- CaPtSiGe2 [I4mm, tetragonal], point defect Cd_{Ca}, 1/5 substitution: v2-sregTM electronic DOS in a window of about ±0.4 eV centered on the Fermi energy 0.324 states/eV per atom
- (001)-oriented pyrite-type plumbic oxide surface, 8.1 Å slab: PBEsol surface energy γ 1.04 J/m^2
- WAl5 [P6322, hexagonal], point defect Ta_{W}, 1/6 substitution: SCAN+rVV10 (remark: doubtful: it includes the strain energy of another functional's geometry) substitution energy -0.30 eV
- (010)-oriented La5Ag4 surface [C2/m, monoclinic], 6.0 Å slab: r²SCAN surface energy γ 0.83 J/m^2
- In2Ga2N3As [R3m, rhombohedral]: r2SCAN+SOC electronic DOS in a window of about ±0.4 eV centered on the Fermi energy 0.064 states/eV per atom
- BaIrRhSi2 [I-4m2, tetragonal]: PBEsol average volume per atom 19.6 Å3/atom
- beta1-trinickel silicide, point defect Mn_{Si}, 1/8 substitution: PBEsol substitution energy 2.13 eV
- (100)-oriented Cd4FeOSe4 surface [I-4, tetragonal], 9.1 Å slab: r²SCAN avg. NN distance r_NN 2.317 Å, extent of the slab's atomic coordinates along the surface normal 8.758 Å, shortest interatomic distance 2.063 Å
- Y10Ga3As3 [P-62m]: optB88-vdW electronic DOS in a window of about ±0.4 eV centered on the Fermi energy 0.762 states/eV per atom
- vacancy-ordered double perovskite potassium hexachlorotitanate(IV), (111) surface plane, 22.5 Å slab: TM (remark: doubtful: it includes the strain energy of another functional's geometry) surface energy γ 0.10 J/m^2
- (010)-oriented LuBiO4 surface [C2/c, monoclinic], 16.4 Å slab: PBEsol electron affinity χ 6.47 eV
- BaPdN [P42/mmc, tetragonal], point defect O_{N}, 1/8 substitution: vdW-DF-cx (remark: doubtful: it includes the strain energy of another functional's geometry) substitution energy -2.53 eV
- InGa3S4 [R3m, rhombohedral], neutral point defect Va_{In}, supercell of 32 atoms: rVV10 calculated ε(lowest unoccupied) − ε(highest occupied) 0.000 eV
- Pd2P [Cmc21, orthorhombic]: r²SCAN electronic DOS in a window of about ±0.4 eV centered on the Fermi energy 0.319 states/eV per atom
- TaPtAl [F-43m, cubic]: HSE06 calculated E_gap 1.21 eV
- (10-10)-oriented Zr3Co2PdAl3 surface [P-62m, hexagonal], 12.0 Å slab: vdW-DF-cx electronic DOS in a window of about ±0.2 eV centered on the Fermi energy 0.804 states/eV per atom
- TiAl3N4 [I4/mmm], (100) surface, 4.1 Å film: HSE03 work function φ 2.11 eV
- Ti3Cu4Si2 [P-62m], (10-10) surface, 15.7 Å film: HSE06 (remark: doubtful: it includes the strain energy of another functional's geometry) surface energy γ 2.36 J/m^2
- Ag2V2TiS6 [C2/m, monoclinic]: OFR2 electronic DOS in a window of about ±0.4 eV centered on the Fermi energy 0.503 states/eV per atom
- Gd2CuS2Te2O14 [P-1, triclinic], neutral point defect Va_{O} (site 1 of 7), relative to the pure elements, supercell of 42 atoms: MACE-MPA-0+D3(BJ) (machine-learned potential) formation energy 2.69 eV
- (100)-oriented In3N2P surface [Imm2, orthorhombic], 5.6 Å slab: HSE06 calculated E_g^dir 1.642 eV
- Sr2Pd2SiGe5 [Amm2, orthorhombic]: r²SCAN mean separation ⟨d⟩ between germanium and its 4 closest neighbors 2.607 Å
- TiRuAl5 [P4/mmm, tetragonal], point defect Nb_{Ti}, 1/4 substitution: r2SCAN-L electronic DOS in a window of about ±0.4 eV centered on the Fermi energy 0.421 states/eV per atom
- V2Sn3Se10 [C2/m], sheet, 1 layer: HSE12s largest local magnetic moment (spin contribution) 1.884 μB
- LaBiO2Te [Fmm2]: MACE-MPA-0 (machine-learned potential) bulk modulus K 75 GPa
- SnGe5N8 [I-4], neutral N vacancy (next to 3 Ge), 28-atom cell: r²SCAN M_tot per cell 1 μB, largest local magnetic moment (spin contribution) 0.241 μB
- PdTl2F6 [P-3m1, trigonal]: HSE06 ΔE_f -1.68 eV per atom
- (0001)-oriented Ti3Mo2 surface [R-3m, rhombohedral], 9.1 Å slab: N12 (remark: doubtful: it includes the strain energy of another functional's geometry) surface energy γ 2.51 J/m^2
- niobium(IV) sulfide (NbS2), point defect As_{S} in a sheet, 1/24 substitution: PBEsol (remark: doubtful: the cells may differ in a second way, such as a distortion that only some of them made, so their differences needn't come from the stated change) substitution energy 1.70 eV
- (001)-oriented alpha-digallium tetrabromide surface, 10.0 Å slab: SOGGA (remark: doubtful: it includes the strain energy of another functional's geometry) surface energy γ 0.03 J/m^2
- TaNbIn [I4mm], neutral In vacancy, 27-atom cell: r²SCAN electronic DOS in a window of about ±0.4 eV centered on the Fermi energy 0.762 states/eV per atom
- GeSi4C4Sn [Cm, monoclinic]: HSE12 electronic DOS in a window of about ±0.4 eV centered on the Fermi energy 0.074 states/eV per atom